Simulation summary

With DFT-r2SCAN, we obtain for Ag₂Au₂Zn₃ (C2/m, no. 12) an interband part of Im ε(ω) at a photon energy of 0.5 eV of 123, an interband part of Im ε(ω) at a photon energy of 0.75 eV of 50, an interband part of Im ε(ω) at a photon energy of 1 eV of 29, an interband part of Im ε(ω) at a photon energy of 1.25 eV of 17, an interband part of Im ε(ω) at a photon energy of 1.5 eV of 11 and an interband part of Im ε(ω) at a photon energy of 2 eV of 12.
Calculations on TaCrB₄ (P6/mmm, no. 191) with DFT-r2SCAN yield a ρλ product along the least favorable axis of 24.3 ×10⁻¹⁶ Ω m².
With DFT-r2SCAN, we obtain for Y4PtAsSe2 (P2/m) a compression modulus of 76 GPa.
Calculations on LaY2Ni (P4/mmm) with DFT-r2SCAN yield a mean atoms-in-molecules (AIM) charge on La of -0.24 e, a mean atoms-in-molecules (AIM) charge on Y of 1.12 e and a mean atoms-in-molecules (AIM) charge on Ni of -2.01 e.